Computed values

compound	symmetry	system	functional	result
NiCoRu	P2$_{1}$/m, no. 11	(100) biaxial strain, ε$_{∥}$ = +1.5%, ε$_{⊥}$ = 0	vdW-DF2	net moment 0.57 μB/atom
Ni$_{6}$HfGe$_{3}$Si$_{3}$	P-6m2, no. 187	-	GGA-PBEsol	volume 12.5 Å³/atom